Calculated properties

rev-vdW-DF2 gives the surface reaction SiClN(CH3)2_ads → SiN(CH3)2_ads + Cl_ads on CoSi2(110), Co/Si termination (remark: not checked against measurements) a surface reaction energy ΔE, each adsorbate in its own cell of -0.28 eV.
HSE06 ΔSCF on r2SCAN+rVV10 geometries gives a Cl atom (bonded to Si, and to Hf of the surface; accepting an H bond from O) of intact adsorbed SiMe3Cl on hydroxyl-covered m-HfO2(-111) with terminal OH at 2.3/nm², bridging OH at 2.3/nm² and H2O at 2.3/nm² (coverage 0.76 × 10¹⁴ cm⁻²) (remark: its lab check passed, but had no case like this) a Cl 2p3/2 core ionization energy (relative to the vacuum level of the surface with no adsorbate, calibrated using one experimental peak) of 204.98 eV.
r2SCAN+rVV10 predicts that an O atom (bonded to Mo; one of 2 alike) of intact adsorbed MoO2Cl2 on AlN(10-10), with one F on each top Al and one H on each top N (coverage 1.08 × 10¹⁴ cm⁻²) has a length of the O–Mo bond of 1.67 angstrom and a height along the surface normal, measured from the adsorbate-free slab's topmost heavy atom of 3.0 angstrom.
r2SCAN+rVV10//rev-vdW-DF2 predicts that the Langmuir–Hinshelwood reaction of Ta(CH3)NCl2* with H* yielding TaNCl2* and CH4* on N-terminated epsilon-TaN(10-11) (remark: the same calculation in rev-vdW-DF2 missed its lab check) has an activation energy Ea (reference: reactants adsorbed separately) of 1.82 eV.
B2GP-PLYP-D3(BJ)//ωB97X-D3(BJ) gives the gas-phase dissociative ionization e⁻ + SeCl(NEt2) → SeCl⁺ + NEt2 + 2 e⁻ (remark: not checked against measurements) an Eth (thermochemical, 0 K) of 11.63 eV.
rev-vdW-DF2 with spin-orbit coupling predicts that a 6-layer stack of MoS2 in AbA BcB AbA CaC AbA BcB stacking (sites lettered from the bottom, anions in capitals) (remark: not checked against measurements) has a ΔV (electrostatic potential averaged over atomic sites, layer 2 − layer 1, counted from the bottom) of -51.3 mV, a ΔV (electrostatic potential averaged over atomic sites, layer 3 − layer 2, counted from the bottom) of 61.7 mV, a ΔV (electrostatic potential averaged over atomic sites, layer 4 − layer 3, counted from the bottom) of 62.2 mV, a ΔV (electrostatic potential averaged over atomic sites, layer 5 − layer 4, counted from the bottom) of -62.3 mV and a ΔV (electrostatic potential averaged over atomic sites, layer 6 − layer 5, counted from the bottom) of -71.6 mV.
G0W0@ωB97X-D3(BJ)//ωB97X-D3(BJ) gives gaseous TiHCl (name: chlorohydridotitanium) (remark: not checked against measurements) an EB of occupied level 1 (numbered from the HOMO, degenerate levels grouped) of 8.1 eV, an EB of occupied level 2 (numbered from the HOMO, degenerate levels grouped) of 9.2 eV, an EB of occupied level 3 (numbered from the HOMO, degenerate levels grouped) of 10.3 eV, an EB of occupied level 4 (numbered from the HOMO, degenerate levels grouped) of 10.4 eV, an EB of occupied level 5 (numbered from the HOMO, degenerate levels grouped) of 11.6 eV and an EB of occupied level 6 (numbered from the HOMO, degenerate levels grouped) of 12.5 eV.
RPBE//rev-vdW-DF2 gives H transfer from EtCp* to the Ir(100) surface to form cyclo[C(CH2CH2)CHCHCHCH]* and H* an activation energy from the adsorbed reactant of 0.78 eV.
harmonic transition-state theory on r2SCAN+rVV10//rev-vdW-DF2 predicts that the reaction (CH3)2NNH2* → N(CH3)2* + NH2* on Rh(111) precovered with 1.9 (Cp) per nm² (surface cell area 1.57 nm²) (remark: the same calculation in rev-vdW-DF2 missed its lab check on clean surfaces' barriers; any barrier to entering the layer is left out; the slab's lower magnetic state isn't used; may be too fast, as any rise to the separated fragments isn't counted) has a log10 of the reactive sticking coefficient at 300 °C, neglecting site blocking by the layer of 0.0.
LAK on r2SCAN geometries predicts that a Ga atom (bonded to 4 O; 3.53 Å from the defect) at an O vacancy with one H 4.2 Å away (charge -1; as H on metal; the missing O was bonded to 1 In and 3 Zn; the metals nearest to the vacant site are Ga at 1.5 Å, In at 1.8 Å, Zn at 2.5 Å, Zn at 2.6 Å and Zn at 3.3 Å) in amorphous indium gallium zinc oxide with an atomic ratio of In:Ga:Zn = 1:1:4 (remark: such values missed their lab check; a learned potential made the glass; metals trap two of the electrons, and in HSE06 such forms are almost never as stable as charge +1) has a ⁷¹Ga C_Q of -13.1 MHz.
LAK on r2SCAN geometries predicts that an O atom (bonded to 1 In and 2 Ga at 1.80 to 2.09 Å) in amorphous indium gallium zinc oxide with an atomic ratio of In:Ga:Zn = 2:1:3 (melt-quench model no. 6, without defects) (remark: such values missed their lab check; a learned potential made the glass) has a C_Q(¹⁷O) of 4.70 MHz.
RPBE//rev-vdW-DF2 gives the reaction MoO2Br2* → MoO2Br* + Br* on Si-terminated tetragonal MoSi2(112) precovered with 7.3 H per nm² (1.24 nm² cell) (remark: the saddle has no imaginary mode on a rigid slab; the surface itself rearranges; the layer rearranges into a higher form than its reference, and a lower one may exist) an Ea,app (from the gas-phase reactant) of -0.06 eV and a change in transition-state energy from the clean surface, with both energies relative to the gas of 1.26 eV.
r2SCAN+rVV10 predicts that the reaction F* + H* → HF(g) (recombinative desorption) at the two atoms of one dimer (Ge-F and Ge-H) on Ge(001)-(2×1) with all other surface sites capped by Cl (2.56 nm² surface cell) (remark: not checked against measurements) has a reaction energy to the separated products of 1.65 eV, a reaction energy to the adsorbed products, before desorption of 1.02 eV and a product desorption energy of 0.63 eV.
r²SCAN predicts that an O vacancy near the interface of orthorhombic Hf0.5Zr0.5O2(100) on amorphous Al2O3 (3.9 Å into the amorphous Al2O3 from interface 2, at a site bonded to 3 Al, Fermi level at the VBM of orthorhombic Hf0.5Zr0.5O2, against O2 molecules) (remark: one site in one model; a nearby site is lower; a lower state of another sort isn't counted; includes a wider rearrangement of the stack; not converged with the cell's size; a lower structure may be missing; not checked against measurements) has a formation energy, charge state +2 of -0.10 eV.
HSE06 ΔSCF on r2SCAN+rVV10 geometries gives a Cl atom (bonded to Ta, and to Si of the surface) of intact adsorbed TaCl5 on bare Si0.5Ge0.5(100), with buckled dimers (p(2×2)) (coverage 0.82 per nm²) (remark: not checked against measurements; one random arrangement of the alloy; partly dissociated, with a bond stretched by over 18%) a Cl 2p3/2 core-electron binding-energy shift relative to molecular TaCl5 in the gas phase, Cl bound to Ta, mean over 5 atoms of -1.79 eV.
HSE predicts that the Hf–Hf complex (Hf(Si)–Hf(Si)) in low quartz (silicon(IV) oxide) (charge +1, spin 1/2, about C1 symmetry, nucleus: Si with 4 O at 1.60 to 1.61 Å, 3.29 Å from the atom with the most spin) (remark: the isotropic part lacks core polarization) has an eigenvalue of A(²⁹Si) closest to zero of 1.00 MHz, a median-magnitude eigenvalue of A(²⁹Si) of 2.15 MHz and a largest-magnitude principal component of A(²⁹Si) of 2.35 MHz.